HISS predicts that Pb substituting for Sn in Hf2SnS3Se3 in P3m1 (1 in 4) has a calculated gap between the highest occupied and lowest unoccupied levels of 0.182 eV.

TASK gives chalcopyrite BeGeAs₂(1 1 0) surface (t_film = 15.3 Å) an EA of 4.47 eV.

r²SCAN predicts that SnPb₃SSe₃ in Amm2 has a length of lattice vector a of 4.297 Å, a unit-cell edge length b of 12.18 Å and a unit-cell parameter c of 8.738 Å.

PBEsol predicts that In₃Rh₇ in C2/m has a DOS within ~0.2 eV of EF of 1.117 states/eV per atom, a polycrystalline shear modulus in the Voigt-Reuss-Hill approximation of 73.74 GPa, a Young's modulus (Voigt–Reuss–Hill average) of 197.8 GPa, a Poisson's ratio (Voigt–Reuss–Hill average) of 0.342, a longitudinal sound velocity vl (polycrystalline) of 5.128 km/s and a vt (polycrystal) of 2.516 km/s.

MS-B86bl gives the (001) surface of UGeO4 in I41/a (5.5 Å film) a largest on-site spin moment of 1.982 Bohr magnetons.

LDA predicts that CaH₂F₄(0 1 0) surface in Fddd (t_film = 12.6 Å) has an EA of 1.91 eV.

r²SCAN predicts that Ti2Rh2CoCuAl2 in P-4m2 has a DOS within ~0.4 eV of EF of 0.494 states/eV per atom, a spin polarization near EF of 32.76 % and a largest on-site spin moment of 1.417 Bohr magnetons.

HSE06 gives PdLaAs(112̄0) surface in P6₃/mmc (t_film = 8.7 Å) (remark: doubtful: this k-mesh is coarse for a metal) a valence band maximum below the vacuum level of 3.63 eV.